## rhombohedral TaMoNiAl9 (#146)
rMS-RPBEl results
calculated energy band gap: 0.00 eV

## monoclinic molybdenum(IV) selenide (MoSe2) (#12), at 1 GPa
rev-vdW-DF2 results
calculated energy band gap: 0.00 eV
experimental value: MoSe2 (2H, P63/mmc) at ambient pressure: band gap = 1.1 eV (bulk, indirect)

## TaMoN (P4/nmm), +1% uniaxial strain along [001]
vdW-DF3-opt2 results
calculated energy band gap: 0.00 eV

## monoclinic FeCoPd4 (#11)
HSE06 results
calculated energy band gap: 0.00 eV

## orthorhombic In4N2PSb (#38)
TM results
calculated energy band gap: 0.00 eV

## tetragonal Co5AlCu (#107), +0.8% biaxial strain in the (001) plane
HSE06 results
remark: doubtful: the cell isn't fully relaxed
calculated energy band gap: 0.00 eV

## trigonal SnPt2SSe5 (#156)
r²SCAN+D3(BJ) results
remark: doubtful
calculated energy band gap: 0.28 eV

## trigonal Cd4HgZnTe6 (#156)
HSE06 results
calculated energy band gap: 1.07 eV

## monoclinic In2Sb2S3Te3 (#10), +1.2% shear strain between [100] and [010]
LDA results
calculated energy band gap: 0.00 eV

## triclinic C10H6I6N2O2 (#2)
HSE06+D3(BJ) results
calculated energy band gap: 2.36 eV

## orthorhombic YSc3InN5 (#44)
HSE06 results
calculated energy band gap: 1.62 eV

## Ni2SiO4 (Fd-3m), -0.5% uniaxial strain along [111]
PBEsol+DMFT results
calculated energy band gap: 5.85 eV

## monoclinic Mg2PbZnTe4 (#6), +1.5% uniaxial strain along [100]
GW (G0W0 from PBEsol) results
calculated energy band gap: 1.18 eV

## orthorhombic Ba2SrY3Ag3Sn3 (#44)
HSE06 results
calculated energy band gap: 0.00 eV

## trigonal Al6P2AsSb3 (#156)
r²SCAN0 results
calculated energy band gap: 1.82 eV

## hexagonal TiMoS2Te2 (#187), on the lattice of HfMoS2Te2
HSE06 results
calculated energy band gap: 0.00 eV